DFT results

- InHfMg2 (P4/mmm, #123), indium-site gallium (GaIn), site fraction 1/8: DFT-HSE06 ΔE_sub -0.16 eV
- In5Ti2 (P4/mbm, #127), titanium-site silver (AgTi), site fraction 1/8: DFT-PBEsol ΔE_sub 1.22 eV
- NiBaGe (Pnma, #62), germanium-site indium (InGe), site fraction 1/8: r²SCAN+SOC (remark: doubtful: it includes the strain energy of another functional's geometry) ΔE_sub 0.91 eV
- Ga2SbBi (P-4m2, #115), bismuth-site germanium (GeBi), site fraction 1/8: DFT-r2SCAN ΔE_sub 0.03 eV
- BiGa2Sr5 (Fmmm, #69), gallium-site zinc (ZnGa), site fraction 1/8: DFT-PBEsol ΔE_sub 0.62 eV
- magnesium heptaboride (C2/m, #12), magnesium-site tellurium (TeMg) (12-fold site), site fraction 1/8: DFT-HSE06 ΔE_sub 8.65 eV
- magnesium boron nitride (P4/mmm, #123), boron-site carbon (CB), site fraction 1/8: DFT (LDA) (remark: doubtful: it includes the strain energy of another functional's geometry) ΔE_sub 2.90 eV
- Al3AuCa3Ge2 (P31m, #157), aluminum-site lead (PbAl), site fraction 1/9: r²SCAN+SOC (remark: doubtful: it includes the strain energy of another functional's geometry) ΔE_sub 0.89 eV
- MgBi2O6 (P42/mnm), Mn substituting for Bi, 1 in 8: DFT-PBEsol ΔE_sub -0.75 eV
- Zr3Hf2S7Se3, hafnium-site vanadium (next to 2 S and 4 Se) in a sheet, site fraction 1/4: PET-OMat-S (machine-learned potential) ΔE_sub 2.58 eV
- HgCd4MgTe6 (Cm, #8), tellurium-site chlorine (ClTe) (site 1 of 6), site fraction 1/18: AM05 (remark: doubtful: it includes the strain energy of another functional's geometry) ΔE_sub 0.35 eV
- Ga8Te4SeS3 (Pm), Br substituting for Te (site 4 of 4), 1 in 8: PET-OMat-S (machine-learned potential) (remark: doubtful: it includes the strain energy of another functional's geometry) ΔE_sub -0.01 eV
- 3R beta-CuCNS (R3m, #160), sulfur-site bromine (BrS), site fraction 1/8: DFT-HSE06 (remark: doubtful: it includes the strain energy of another functional's geometry) ΔE_sub 3.62 eV
- tetragonal AlPt3 (P4/mbm, #127), platinum-site silicon (SiPt) (site 3 of 3), site fraction 1/24: r²SCAN+rVV10 ΔE_sub -0.66 eV
- Ge11Si5 (Cm), Sb substituting for Ge (site 8 of 11), 1 in 33: PET-MAD-S 1.6 (machine-learned potential) ΔE_sub 0.79 eV
- Cr8WNb3 (P3m1, #156), niobium-site zirconium (ZrNb) (next to 12 Cr, 3 Nb and 1 W), site fraction 1/9: DFT-r2SCAN ΔE_sub 0.09 eV